Computed values

crystal & case & method & remark & average bond length for the stretching mode [angstrom] & Cartesian interatomic force constant along the bond [eV/Å²] & fraction of the band's vibrational character from the assigned motion [%] & H-bond length d(H···Br) [angstrom] \\
\hline
α-cristobalite SiO2(101) with 4.9 single silanols per nm² & band of the O-H stretch of weakly hydrogen-bonded OH bonded to Si (mixed with the O-H stretch of weakly hydrogen-bonded OH bonded to Hf and Si; one mode per cell) at the reacting site after the step O-HfBr3* + H → O-HfBr2* + HBr (earlier: HfBr4 binds at O-H and loses Br as HBr), 1.6 nm² cell & r2SCAN+rVV10 & the product may have lower forms & 0.973 & 43.8 & 54 & 2.42 \\